DFT results

Q: What does r²SCAN give for TiIr2Ga (space group I4/mmm) (uniaxial strain ∥ [001]: -2%)?
A: The average Poisson strain is 0.673 %.